Simulation summary

We ran scalar-relativistic r2SCAN on a single gas-phase pair of neutral H and Ti atoms (energetically most favorable electronic state identified) and found that its ΔE from the lowest to the next-lowest electronic configuration found at R = 1.3 Å is 0.06 eV and its ΔE from the lowest to the next-lowest electronic configuration found at R = 1.4 Å is 0.05 eV.
We ran scalar-relativistic r2SCAN on a single gas-phase pair of neutral Cr and Ga atoms (energetically most favorable electronic state identified) and found that its ΔE from the lowest to the next-lowest electronic configuration found at R = 1.1 Å is 0.17 eV, its ΔE from the lowest to the next-lowest electronic configuration found at R = 1.2 Å is 0.77 eV, its ΔE from the lowest to the next-lowest electronic configuration found at R = 1.3 Å is 0.91 eV, its ΔE from the lowest to the next-lowest electronic configuration found at R = 1.4 Å is 0.54 eV, its ΔE from the lowest to the next-lowest electronic configuration found at R = 1.5 Å is 0.19 eV and its ΔE from the lowest to the next-lowest electronic configuration found at R = 1.6 Å is 0.15 eV.
We ran scalar-relativistic r2SCAN on an isolated pair of neutral Fe and In atoms (lowest electronic state found) and found that its ΔE from the lowest to the next-lowest electronic configuration found at R = 1.3 Å is 0.10 eV, its ΔE from the lowest to the next-lowest electronic configuration found at R = 1.4 Å is 0.06 eV, its ΔE from the lowest to the next-lowest electronic configuration found at R = 1.5 Å is 0.78 eV, its ΔE from the lowest to the next-lowest electronic configuration found at R = 1.6 Å is 0.66 eV, its ΔE from the lowest to the next-lowest electronic configuration found at R = 1.8 Å is 0.20 eV and its ΔE from the lowest to the next-lowest electronic configuration found at R = 2 Å is 0.30 eV.
When a single gas-phase pair of neutral Ne and Ir atoms (energetically most favorable electronic state identified) is calculated with scalar-relativistic r2SCAN, the ΔE from the lowest to the next-lowest electronic configuration found at R = 1.8 Å is 0.13 eV, the ΔE from the lowest to the next-lowest electronic configuration found at R = 2 Å is 0.08 eV, the ΔE from the lowest to the next-lowest electronic configuration found at R = 2.2 Å is 0.07 eV, the ΔE from the lowest to the next-lowest electronic configuration found at R = 2.4 Å is 0.05 eV, the ΔE from the lowest to the next-lowest electronic configuration found at R = 2.6 Å is 0.03 eV and the ΔE from the lowest to the next-lowest electronic configuration found at R = 2.8 Å is 0.02 eV.
We ran scalar-relativistic r2SCAN on an isolated pair of neutral Li and Cr atoms (lowest electronic state found) and found that its ΔE from the lowest to the next-lowest electronic configuration found at R = 0.07 Å is 0.60 eV, its ΔE from the lowest to the next-lowest electronic configuration found at R = 0.2 Å is 0.52 eV, its ΔE from the lowest to the next-lowest electronic configuration found at R = 0.25 Å is 0.21 eV, its ΔE from the lowest to the next-lowest electronic configuration found at R = 0.3 Å is 0.08 eV, its ΔE from the lowest to the next-lowest electronic configuration found at R = 0.35 Å is 0.51 eV and its ΔE from the lowest to the next-lowest electronic configuration found at R = 0.9 Å is 0.74 eV.
When a single gas-phase pair of neutral F and Bi atoms (energetically most favorable electronic state identified) is calculated with scalar-relativistic r2SCAN, the ΔE from the lowest to the next-lowest electronic configuration found at R = 0.25 Å is 0.05 eV, the ΔE from the lowest to the next-lowest electronic configuration found at R = 0.3 Å is 0.19 eV, the ΔE from the lowest to the next-lowest electronic configuration found at R = 0.35 Å is 0.50 eV, the ΔE from the lowest to the next-lowest electronic configuration found at R = 0.4 Å is 0.42 eV, the ΔE from the lowest to the next-lowest electronic configuration found at R = 0.9 Å is 0.32 eV and the ΔE from the lowest to the next-lowest electronic configuration found at R = 1 Å is 0.64 eV.
We ran scalar-relativistic r2SCAN on a single gas-phase pair of neutral B and Sr atoms (energetically most favorable electronic state identified) and found that its ΔE from the lowest to the next-lowest electronic configuration found at R = 0.7 Å is 0.35 eV, its ΔE from the lowest to the next-lowest electronic configuration found at R = 1.1 Å is 0.93 eV, its ΔE from the lowest to the next-lowest electronic configuration found at R = 1.2 Å is 0.89 eV, its ΔE from the lowest to the next-lowest electronic configuration found at R = 1.5 Å is 0.80 eV, its ΔE from the lowest to the next-lowest electronic configuration found at R = 1.6 Å is 0.47 eV and its ΔE from the lowest to the next-lowest electronic configuration found at R = 1.8 Å is 0.17 eV.
When a single gas-phase pair of neutral B and K atoms (energetically most favorable electronic state identified) is calculated with scalar-relativistic r2SCAN, the ΔE from the lowest to the next-lowest electronic configuration found at R = 0.07 Å is 0.74 eV, the ΔE from the lowest to the next-lowest electronic configuration found at R = 0.1 Å is 0.51 eV, the ΔE from the lowest to the next-lowest electronic configuration found at R = 0.125 Å is 0.59 eV, the ΔE from the lowest to the next-lowest electronic configuration found at R = 0.2 Å is 0.43 eV, the ΔE from the lowest to the next-lowest electronic configuration found at R = 0.25 Å is 0.52 eV and the ΔE from the lowest to the next-lowest electronic configuration found at R = 0.45 Å is 0.82 eV.
When a single gas-phase pair of neutral Mg and Ag atoms (energetically most favorable electronic state identified) is calculated with scalar-relativistic r2SCAN, the ΔE from the lowest to the next-lowest electronic configuration found at R = 1.6 Å is 0.99 eV.
When an isolated system of two neutral iron atoms (energetically most favorable electronic state identified) is calculated with scalar-relativistic r2SCAN, the ΔE from the lowest to the next-lowest electronic configuration found at R = 1.4 Å is 0.34 eV, the ΔE from the lowest to the next-lowest electronic configuration found at R = 1.5 Å is 0.54 eV, the ΔE from the lowest to the next-lowest electronic configuration found at R = 1.6 Å is 0.26 eV, the ΔE from the lowest to the next-lowest electronic configuration found at R = 1.8 Å is 0.33 eV and the ΔE from the lowest to the next-lowest electronic configuration found at R = 2 Å is 0.28 eV.
When a single gas-phase pair of neutral Ar and Co atoms (energetically most favorable electronic state identified) is calculated with scalar-relativistic r2SCAN, the ΔE from the lowest to the next-lowest electronic configuration found at R = 1.4 Å is 0.47 eV, the ΔE from the lowest to the next-lowest electronic configuration found at R = 1.5 Å is 0.58 eV, the ΔE from the lowest to the next-lowest electronic configuration found at R = 1.6 Å is 0.54 eV, the ΔE from the lowest to the next-lowest electronic configuration found at R = 1.8 Å is 0.08 eV, the ΔE from the lowest to the next-lowest electronic configuration found at R = 2 Å is 0.11 eV and the ΔE from the lowest to the next-lowest electronic configuration found at R = 2.2 Å is 0.07 eV.
We ran scalar-relativistic r2SCAN on a single gas-phase pair of neutral Ni and Ge atoms (energetically most favorable electronic state identified) and found that its ΔE from the lowest to the next-lowest electronic configuration found at R = 0.7 Å is 0.78 eV, its ΔE from the lowest to the next-lowest electronic configuration found at R = 0.8 Å is 0.16 eV, its ΔE from the lowest to the next-lowest electronic configuration found at R = 0.9 Å is 0.20 eV, its ΔE from the lowest to the next-lowest electronic configuration found at R = 1 Å is 0.80 eV, its ΔE from the lowest to the next-lowest electronic configuration found at R = 1.1 Å is 0.01 eV and its ΔE from the lowest to the next-lowest electronic configuration found at R = 1.2 Å is 0.50 eV.
We ran scalar-relativistic r2SCAN on a single gas-phase pair of neutral Be and Se atoms (energetically most favorable electronic state identified) and found that its ΔE from the lowest to the next-lowest electronic configuration found at R = 0.125 Å is 0.36 eV, its ΔE from the lowest to the next-lowest electronic configuration found at R = 0.15 Å is 0.83 eV, its ΔE from the lowest to the next-lowest electronic configuration found at R = 0.25 Å is 0.98 eV and its ΔE from the lowest to the next-lowest electronic configuration found at R = 0.3 Å is 0.94 eV.
When a single gas-phase pair of neutral Ge and Au atoms (energetically most favorable electronic state identified) is calculated with scalar-relativistic r2SCAN, the ΔE from the lowest to the next-lowest electronic configuration found at R = 0.35 Å is 0.52 eV, the ΔE from the lowest to the next-lowest electronic configuration found at R = 0.4 Å is 0.77 eV, the ΔE from the lowest to the next-lowest electronic configuration found at R = 1 Å is 0.65 eV, the ΔE from the lowest to the next-lowest electronic configuration found at R = 1.1 Å is 0.77 eV, the ΔE from the lowest to the next-lowest electronic configuration found at R = 1.2 Å is 0.12 eV and the ΔE from the lowest to the next-lowest electronic configuration found at R = 1.3 Å is 0.63 eV.
We ran scalar-relativistic r2SCAN on a single gas-phase pair of neutral Sr and Pb atoms (energetically most favorable electronic state identified) and found that its ΔE from the lowest to the next-lowest electronic configuration found at R = 2.6 Å is 0.41 eV and its ΔE from the lowest to the next-lowest electronic configuration found at R = 2.8 Å is 0.43 eV.
When an isolated pair of neutral H and Pt atoms (lowest electronic state found) is calculated with scalar-relativistic r2SCAN, the ΔE from the lowest to the next-lowest electronic configuration found at R = 0.3 Å is 0.95 eV, the ΔE from the lowest to the next-lowest electronic configuration found at R = 0.35 Å is 0.74 eV, the ΔE from the lowest to the next-lowest electronic configuration found at R = 0.4 Å is 0.54 eV, the ΔE from the lowest to the next-lowest electronic configuration found at R = 0.45 Å is 0.37 eV, the ΔE from the lowest to the next-lowest electronic configuration found at R = 0.5 Å is 0.23 eV and the ΔE from the lowest to the next-lowest electronic configuration found at R = 0.6 Å is 0.06 eV.